First-principles data

Ni at the Σ17 (530)[001] symmetric tilt grain boundary in bcc Mo, substituting for Mo 1.9 Å from the boundary plane, one solute atom per 0.87 nm² by r2SCAN (remark: this method missed its lab check) -> E_seg vs. substitutional solute in bulk Mo (E_seg < 0: segregation favored) -0.40 eV